Calculated properties

In1 Nb6 Ti1 in Pm$\bar{3}$, No. 200 by DFT (r2SCAN) → shear modulus 51.1 GPa, Young's modulus 139 GPa, Poisson ratio 0.36, density 8.16 g/cm³, hydrostatic bulk modulus 162 GPa, universal anisotropy index 0.03
Pd2AuZn in I4/mmm by DFT (r2SCAN) → shear modulus 34.7 GPa, Young's modulus 97.2 GPa, Poisson ratio 0.40, density 13 g/cm³, hydrostatic bulk modulus 162 GPa, universal anisotropy index 2.8
Cd1 Mg1 Se2 in Cm, No. 8 by r2SCAN+rVV10 → shear modulus 15.7 GPa, Young's modulus 42.8 GPa, Poisson ratio 0.36, density 4.50 g/cm³, hydrostatic bulk modulus 52.1 GPa, universal anisotropy index 1.2
Sr2Ir4GaGe3 in P-4m2 by DFT (r2SCAN) → shear modulus 52.4 GPa, Young's modulus 139 GPa, Poisson ratio 0.33, density 10.9 g/cm³, hydrostatic bulk modulus 136 GPa, universal anisotropy index 0.09
Y9Mg4Co in P63/mmc by DFT (r2SCAN) → shear modulus 25.5 GPa, Young's modulus 64.3 GPa, Poisson ratio 0.26, density 4.00 g/cm³, hydrostatic bulk modulus 45.0 GPa, universal anisotropy index 0.07
Fe3 Mo1 Ti4 in P4/mmm, No. 123 by DFT (r2SCAN) → shear modulus 83.2 GPa, Young's modulus 219 GPa, Poisson ratio 0.32, density 7.01 g/cm³, hydrostatic bulk modulus 197 GPa, universal anisotropy index 0.19
Ce1 Ge2 Ir2 in P4/nmm, No. 129 by DFT (r2SCAN) → shear modulus 61.5 GPa, Young's modulus 163 GPa, Poisson ratio 0.33, density 12.2 g/cm³, hydrostatic bulk modulus 159 GPa, universal anisotropy index 0.04
Ca2 Se4 Zr1 in Pbam, No. 55 by r2SCAN+rVV10 → shear modulus 26.9 GPa, Young's modulus 69.3 GPa, Poisson ratio 0.29, density 4.50 g/cm³, hydrostatic bulk modulus 54.3 GPa, universal anisotropy index 0.52
Ir1 Ti4 W1 in P$\bar{3}$m1, No. 164 by DFT (r2SCAN) → shear modulus 65.4 GPa, Young's modulus 175 GPa, Poisson ratio 0.34, density 9.99 g/cm³, hydrostatic bulk modulus 179 GPa, universal anisotropy index 0.15
La4CoSn2 in P21/m by DFT (r2SCAN) → shear modulus 18.4 GPa, Young's modulus 48.2 GPa, Poisson ratio 0.31, density 6.47 g/cm³, hydrostatic bulk modulus 40.9 GPa, universal anisotropy index 2.2
Mn2PtCu in I-4m2 by DFT (r2SCAN) → shear modulus 70.7 GPa, Young's modulus 183 GPa, Poisson ratio 0.29, density 11.1 g/cm³, hydrostatic bulk modulus 145 GPa, universal anisotropy index 1.0
Ba1 P1 Pd1 in P2$_1$3, No. 198 by DFT (r2SCAN) → shear modulus 26.3 GPa, Young's modulus 70.3 GPa, Poisson ratio 0.34, density 6.35 g/cm³, hydrostatic bulk modulus 72.8 GPa, universal anisotropy index 0.69
C$_7$H$_{13}$N$_3$O$_3$ in P2$_1$, No. 4 by r2SCAN+rVV10 → shear modulus 6.8 GPa, Young's modulus 17.8 GPa, Poisson ratio 0.30, density 1.43 g/cm³, hydrostatic bulk modulus 14.1 GPa, universal anisotropy index 3.4
B6 Fe3 Ni20 in Fm$\bar{3}$m, No. 225 by DFT (r2SCAN) → shear modulus 97.7 GPa, Young's modulus 258 GPa, Poisson ratio 0.32, density 8.37 g/cm³, hydrostatic bulk modulus 242 GPa, universal anisotropy index 0.03
Au1 Ir1 Te2 in R$\bar{3}$m, No. 166 by r2SCAN+rVV10 → shear modulus 24.1 GPa, Young's modulus 66.4 GPa, Poisson ratio 0.38, density 9.99 g/cm³, hydrostatic bulk modulus 86.5 GPa, universal anisotropy index 6.0
C3 Sc1 W2 Y1 in Cm, No. 8 by DFT (r2SCAN) → shear modulus 119 GPa, Young's modulus 293 GPa, Poisson ratio 0.23, density 9.14 g/cm³, hydrostatic bulk modulus 174 GPa, universal anisotropy index 0.41
C1 Sb1 V2 in R$\bar{3}$m, No. 166 by DFT (r2SCAN) → shear modulus 80.9 GPa, Young's modulus 205 GPa, Poisson ratio 0.27, density 7.10 g/cm³, hydrostatic bulk modulus 148 GPa, universal anisotropy index 0.09
Fe1 Mn1 P2 Y1 in I$\bar{4}$m2, No. 119 by DFT (r2SCAN) → shear modulus 70.5 GPa, Young's modulus 168 GPa, Poisson ratio 0.19, density 5.85 g/cm³, hydrostatic bulk modulus 80.5 GPa, universal anisotropy index 1.5
Sr1 Tl1 in Pm$\bar{3}$m, No. 221 by DFT (r2SCAN) → shear modulus 19.1 GPa, Young's modulus 47.3 GPa, Poisson ratio 0.24, density 7.22 g/cm³, hydrostatic bulk modulus 30.2 GPa, universal anisotropy index 0.88
Au3Ga2Bi2 in C2/m by DFT (r2SCAN) → shear modulus 13.1 GPa, Young's modulus 36.5 GPa, Poisson ratio 0.40, density 11.3 g/cm³, hydrostatic bulk modulus 54.9 GPa, universal anisotropy index 3.9
Mg1 Pt5 Sn1 in P4/mmm, No. 123 by DFT (r2SCAN) → shear modulus 71.5 GPa, Young's modulus 190 GPa, Poisson ratio 0.33, density 15.6 g/cm³, hydrostatic bulk modulus 184 GPa, universal anisotropy index 0.47
Br6 Se1 Tl2 in I4/m, No. 87 by r2SCAN+rVV10 → shear modulus 6.8 GPa, Young's modulus 18.6 GPa, Poisson ratio 0.36, density 5.89 g/cm³, hydrostatic bulk modulus 22.3 GPa, universal anisotropy index 1.2
Ca1 Sr3 Zn2 in P4/mmm, No. 123 by DFT (r2SCAN) → shear modulus 14.7 GPa, Young's modulus 35.7 GPa, Poisson ratio 0.22, density 3.37 g/cm³, hydrostatic bulk modulus 21.1 GPa, universal anisotropy index 0.08
As1 Co1 O6 Sr1 in P312, No. 149 by r2SCAN+U → shear modulus 54.2 GPa, Young's modulus 141 GPa, Poisson ratio 0.30, density 4.73 g/cm³, hydrostatic bulk modulus 109 GPa, universal anisotropy index 1.3